{"formula": "Y3Au2Ag3", "sg": "P-62m, #189", "xc": "HSE", "remark": "doubtful: it includes the strain energy of another functional's geometry", "ΔE_f [eV atom⁻¹]": -0.57}
{"formula": "InTe2", "sg": "Pa-3, #205", "xc": "rVV10", "ΔE_f [eV atom⁻¹]": -0.12}
{"formula": "Sn3CdO4", "sg": "R-3m", "xc": "SevenNet-0 (machine-learned potential)", "ΔE_f [eV atom⁻¹]": -0.89}
{"formula": "LiSmCu2P2", "sg": "P-3m1, #164", "xc": "GGA-PBEsol", "ΔE_f [eV atom⁻¹]": -0.80}
{"formula": "In4GaB2As7", "sg": "Imm2", "xc": "r²SCAN+rVV10", "remark": "doubtful: it includes the strain energy of another functional's geometry", "ΔE_f [eV atom⁻¹]": -0.10}
{"formula": "PbMnZnF6", "sg": "P312, #149", "xc": "rSCAN", "remark": "doubtful: it includes the strain energy of another functional's geometry", "ΔE_f [eV atom⁻¹]": -2.72}
{"formula": "ZrTiPd2Cu2Al2", "sg": "P-4m2, #115", "xc": "r²SCAN-L", "ΔE_f [eV atom⁻¹]": -0.54}
{"formula": "Cs2Cd2AsBi", "sg": "P4mm, #99", "xc": "HSE", "ΔE_f [eV atom⁻¹]": -0.42}